When a Ga atom (bonded to 4 O; to 5 O without the defect; 2.39 Å from the defect) at an O vacancy (charge 0; the missing O was bonded to 3 In and 1 Ga; nearest metals In at 1.9 Å, In at 2.1 Å, In at 2.4 Å, Ga at 2.4 Å and Ga at 3.7 Å) in amorphous In-Ga-Zn oxide (In:Ga:Zn = 3:2:1) is calculated with HSE06 on r²SCAN geometries (remark: such values missed their lab check; a learned potential made the glass; it may ionize in a larger cell), the quadrupole coupling C_Q of ⁷¹Ga is 21.7 MHz.